Simulation summary

- LiNbO3-type LiO3Ta, Sr-on-Li substitution: DFT (r2SCAN) number of unpaired spins in charge state +1 0.0, number of unpaired spins in charge state 0 1
- rhombohedral BaO3Ti, Br-on-O substitution: DFT (r2SCAN) number of unpaired spins in charge state +1 0.0, number of unpaired spins in charge state 0 1
- rhombohedral Bi2Te3 (R-3m), interstitial Ni: r2SCAN+rVV10 (remark: a lower state may be missing) number of unpaired spins in charge state +2 2, number of unpaired spins in charge state +1 1, number of unpaired spins in charge state 0 0.0, Ni site-projected magnetic moment inside the PAW augmentation sphere, defect charge +2 1.08 μ_B, Ni site-projected magnetic moment inside the PAW augmentation sphere, defect charge +1 0.69 μ_B
- Al7N8Sc (Cm), Pd-on-Al substitution, atomically ordered alloy, substitution at the 2a Wyckoff site, 4 neighbouring N atoms, average site–N distance 1.91 Å: DFT (r2SCAN) (remark: the spin is unsure) number of unpaired spins in charge state +2 1, number of unpaired spins in charge state -1 2, number of unpaired spins in charge state -2 1, number of unpaired spins in charge state -3 0.0, Pd site-projected magnetic moment inside the PAW augmentation sphere, defect charge +2 0.32 μ_B, Pd site-projected magnetic moment inside the PAW augmentation sphere, defect charge -1 1.03 μ_B
- Al4AsSb3 (P-43m), Hf-on-Al substitution, ordered alloy: r2SCAN+rVV10 number of unpaired spins in charge state +1 0.0, number of unpaired spins in charge state 0 1
- c-BN, interstitial Mn: DFT (r2SCAN) (remark: a lower state may be missing) number of unpaired spins in charge state +2 1, number of unpaired spins in charge state +1 0.0, number of unpaired spins in charge state 0 1, number of unpaired spins in charge state -1 0.0, Mn site-projected magnetic moment inside the PAW augmentation sphere, defect charge +2 0.74 μ_B, Mn site-projected magnetic moment inside the PAW augmentation sphere, defect charge 0 0.68 μ_B
- BiSbTe3 (P2/m), interstitial Ru, ordered alloy: r2SCAN+rVV10 (remark: the spin is unsure; a lower state may be missing) number of unpaired spins in charge state +2 0.0, number of unpaired spins in charge state +1 1, number of unpaired spins in charge state -2 0.0, Ru site-projected magnetic moment inside the PAW augmentation sphere, defect charge +1 0.46 μ_B
- AlGaSb2 (P-4m2), interstitial W, ordered alloy: r2SCAN+rVV10 (remark: the spin is unsure; a lower state may be missing) number of unpaired spins in charge state +2 2, number of unpaired spins in charge state +1 1, number of unpaired spins in charge state 0 0.0, W site-projected magnetic moment inside the PAW augmentation sphere, defect charge +2 1.32 μ_B, W site-projected magnetic moment inside the PAW augmentation sphere, defect charge +1 0.64 μ_B
- monoclinic As2Se3 (P21/c), interstitial Co: r2SCAN+rVV10 (remark: a lower state may be missing) number of unpaired spins in charge state +1 2, number of unpaired spins in charge state 0 1, number of unpaired spins in charge state -1 0.0, number of unpaired spins in charge state -2 1, Co site-projected magnetic moment inside the PAW augmentation sphere, defect charge +1 1.81 μ_B, Co site-projected magnetic moment inside the PAW augmentation sphere, defect charge 0 1.28 μ_B
- cubic O3SrTi (Pm-3m), interstitial W: DFT (r2SCAN) (remark: the spin is unsure; a lower state may be missing) number of unpaired spins in charge state +3 1
- MgSe8Zn7 (F-43m), Pd-on-Mg substitution, ordered alloy: DFT (r2SCAN) (remark: the spin is unsure) number of unpaired spins in charge state 0 2, number of unpaired spins in charge state -1 1, Pd site-projected magnetic moment inside the PAW augmentation sphere, defect charge 0 0.92 μ_B, Pd site-projected magnetic moment inside the PAW augmentation sphere, defect charge -1 0.60 μ_B
- α-AlF3 (R-3c), Mo on Al's site: DFT (r2SCAN) (remark: the spin is unsure) number of unpaired spins in charge state -2 3